Within r²SCAN+U, lanthanum manganese oxide (La2MnO6) (space group C2/c) is found to have an occupation n_2p per O atom of 4.7 and an occupied O 2p band centre relative to the VBM of -2.60 eV. potassium cobalt chromium selenide (KCoCrSe3) (space group P2_1/m) was studied in r2SCAN, where its occupation n_4p per Se atom equals 4.8 and its occupied Se 4p band centre relative to the VBM equals -2.96 eV. magnesium iron phosphide (Mg2Fe3P) (space group R-3m) was studied in r2SCAN, where its occupation n_3d per Fe atom equals 6.9, its normalized first moment of the occupied Fe 3d projected density of states about EF equals -2.48 eV, its occupation n_3p per P atom equals 4.1 and its normalized first moment of the occupied P 3p projected density of states about EF equals -5.16 eV. Within r²SCAN+rVV10, K2NaIn3I6 (space group C2/m) is found to have an occupation n_3p per K atom of 6.0, an occupied K 3p band centre relative to the VBM of -13.53 eV, an occupation n_5s per In atom of 2.0, an occupied In 5s band centre relative to the VBM of -2.75 eV, an occupation n_5p per In atom of 1.0 and an occupation n_5p per I atom of 5.5. Within r²SCAN+rVV10, thallium copper neptunium selenide (TlCuNpSe3) (space group Cmcm) is found to have an occupation n_6s per Tl atom of 1.9, an occupied Tl 6s band centre relative to the VBM of -4.42 eV, an occupation n_6p per Tl atom of 0.9, an occupation n_3d per Cu atom of 9.7, an occupied Cu 3d band centre relative to the VBM of -1.98 eV and an occupation n_6d per Np atom of 2.4. Nb14RuPt intermetallic (space group Cmmm) was studied in r2SCAN, where its occupation n_4d per Nb atom equals 4.2, its normalized first moment of the occupied Nb 4d projected density of states about EF equals -1.86 eV, its occupation n_4d per Ru atom equals 7.2, its normalized first moment of the occupied Ru 4d projected density of states about EF equals -2.79 eV, its occupation n_5d per Pt atom equals 8.7 and its normalized first moment of the occupied Pt 5d projected density of states about EF equals -4.44 eV. sodium indium tin bromide (NaInSnBr4) (space group P2_1/m) was studied in r²SCAN+rVV10, where its occupation n_4p per Br atom equals 5.4 and its occupied Br 4p band centre relative to the VBM equals -2.04 eV. lanthanum nickel gallium germanide (La2Ni4Ga3Ge) (space group P-4m2) was studied in r2SCAN, where its occupation n_4p per Ge atom equals 2.9 and its normalized first moment of the occupied Ge 4p projected density of states about EF equals -3.21 eV.